Calculated properties

tBuOH adsorbed on bare Ru(0001), intact molecule, surface coverage 0.99 nm^-2 | rev-vdW-DF2 | shortest bond from adsorbate O to surface Ru: 2.25 Å
hexafluoroacetylacetone (enol) adsorbed on bare RuO2(110), intact molecule, surface coverage 0.85 nm^-2 | rev-vdW-DF2 (remark: at best metastable, as a reacted form is lower in r2SCAN+rVV10) | shortest bond from adsorbate O to surface Ru: 2.00 Å
clean RuAl(110) with adsorbed CF3COOH, intact molecule, surface coverage 1.00 nm^-2 | r²SCAN+rVV10 | shortest bond from adsorbate O to surface Ru: 2.23 Å | shortest bond from adsorbate C to surface Ru: 2.05 Å | shortest bond from adsorbate O to surface Al: 1.93 Å | largest change in C-O bond length on adsorption: 0.167 Å | largest change in C-C bond length on adsorption: -0.021 Å | largest change in C-F bond length on adsorption: 0.018 Å